Computed values

[DFT-r2SCAN] La2WO6 (P212121): elastic constant (C44) = 42.0 GPa, elastic constant (C55) = 47.9 GPa, elastic constant (C66) = 55.7 GPa
[r²SCAN+U and HSE06] PbNi(SeO₃)₂ (Cmc2₁): elastic constant (C44) = 13.9 GPa, elastic constant (C55) = 19.7 GPa, elastic constant (C66) = 41.8 GPa
[r²SCAN+U and HSE06] HfV₃O₉ (Cc): elastic constant (C11) = 57.8 GPa, elastic constant (C12) = 22.3 GPa, elastic constant (C13) = 10.8 GPa, elastic constant (C22) = 81.4 GPa, elastic constant (C23) = 35.0 GPa, elastic constant (C33) = 68.7 GPa
[r²SCAN and HSE06] Mn(IO3)2 (P21): elastic constant (C44) = 25.3 GPa, elastic constant (C55) = 29.6 GPa, elastic constant (C66) = 17.2 GPa, elastic constant (C15) = 0.9 GPa, elastic constant (C25) = 0.2 GPa, elastic constant (C35) = -1.3 GPa
[DFT-r2SCAN] Li₄Be₃(PO₄)₃Br sodalite: elastic constant (C11) = 123 GPa, elastic constant (C12) = 48.6 GPa, elastic constant (C44) = 54.1 GPa
[r²SCAN+rVV10 and r²SCAN] tin hexaselenohypodiphosphate (Pc): elastic constant (C46) = -1.2 GPa
[DFT-r2SCAN] K₃LiP₂O₇ (C222₁): elastic constant (C11) = 74.3 GPa, elastic constant (C12) = 33.1 GPa, elastic constant (C13) = 26.1 GPa, elastic constant (C22) = 76.7 GPa, elastic constant (C23) = 19.7 GPa, elastic constant (C33) = 86.2 GPa
[DFT-r2SCAN] 21R-SiC (R3m): elastic constant (C11) = 523 GPa, elastic constant (C12) = 110 GPa, elastic constant (C13) = 52.1 GPa, elastic constant (C33) = 576 GPa, elastic constant (C44) = 175 GPa, elastic constant (C14) = 7.9 GPa
[DFT-r2SCAN] CdSiAsP (Cc): elastic constant (C11) = 133 GPa, elastic constant (C12) = 37.0 GPa, elastic constant (C13) = 60.8 GPa, elastic constant (C22) = 133 GPa, elastic constant (C23) = 60.9 GPa, elastic constant (C33) = 98.2 GPa
[DFT-r2SCAN] Aurivillius Bi₂NbO₅F (Pca2₁): elastic constant (C44) = 40.0 GPa, elastic constant (C55) = 44.1 GPa, elastic constant (C66) = 53.8 GPa
[DFT-r2SCAN] KLiN₂H₄S₂O₆ (P2₁): elastic constant (C46) = -1.7 GPa
[DFT-r2SCAN] ScAs₃O₉ (Cc): elastic constant (C46) = 1.1 GPa
[r²SCAN+rVV10 and r²SCAN] CdZnTeSe (R3m): elastic constant (C11) = 74.8 GPa, elastic constant (C12) = 34.6 GPa, elastic constant (C13) = 35.3 GPa, elastic constant (C33) = 95.8 GPa, elastic constant (C44) = 16.1 GPa, elastic constant (C14) = -6.8 GPa
[DFT-r2SCAN] Mg₂ZnMoO₆ (R3): elastic constant (C15) = 1.4 GPa
[r²SCAN+rVV10 and r²SCAN] Bi4Te3Se3 (Cm): elastic constant (C46) = 7.5 GPa
[r²SCAN+U and HSE06] SrLaVO4 (I4mm): elastic constant (C11) = 296 GPa, elastic constant (C12) = 73.1 GPa, elastic constant (C13) = 89.8 GPa, elastic constant (C33) = 285 GPa, elastic constant (C44) = 70.4 GPa, elastic constant (C66) = 79.4 GPa
[r²SCAN+rVV10 and r²SCAN] SrTeS₃ (Pna2₁): elastic constant (C44) = 8.6 GPa, elastic constant (C55) = 14.2 GPa, elastic constant (C66) = 22.9 GPa
[r²SCAN+rVV10 and r²SCAN] WMo₃S₈ (P6̄m2): elastic constant (C11) = 239 GPa, elastic constant (C12) = 60.7 GPa, elastic constant (C13) = 10.3 GPa, elastic constant (C33) = 48.8 GPa, elastic constant (C44) = 15.6 GPa
[DFT-r2SCAN] CaMg₃Si₄O₁₂ (C2): elastic constant (C11) = 202 GPa, elastic constant (C12) = 67.1 GPa, elastic constant (C13) = 52.5 GPa, elastic constant (C22) = 161 GPa, elastic constant (C23) = 63.8 GPa, elastic constant (C33) = 289 GPa
[r²SCAN+U and HSE06] CuCoTeO₆ (Pc): elastic constant (C44) = 127 GPa, elastic constant (C55) = 124 GPa, elastic constant (C66) = 196 GPa, elastic constant (C15) = 1.7 GPa, elastic constant (C25) = 0.6 GPa, elastic constant (C35) = 0.4 GPa
[DFT-r2SCAN] wurtz-stannite Li₂CdSiS₄: elastic constant (C11) = 84.9 GPa, elastic constant (C12) = 33.2 GPa, elastic constant (C13) = 28.4 GPa, elastic constant (C22) = 61.4 GPa, elastic constant (C23) = 26.1 GPa, elastic constant (C33) = 81.2 GPa
[r²SCAN and PBEsol+U] Sr₆Fe(CN₂)₂N₃ (P2₁2₁2): elastic constant (C44) = 22.0 GPa, elastic constant (C55) = 27.1 GPa, elastic constant (C66) = 31.0 GPa
[r²SCAN+rVV10 and r²SCAN] Cs₂Hg₃I₈·H₂O (Cm): elastic constant (C46) = -2.0 GPa
[r²SCAN+rVV10 and r²SCAN] CdZnSe₂ (R3m): elastic constant (C11) = 88.5 GPa, elastic constant (C12) = 43.3 GPa, elastic constant (C13) = 41.2 GPa, elastic constant (C33) = 106 GPa, elastic constant (C44) = 17.0 GPa, elastic constant (C14) = -7.6 GPa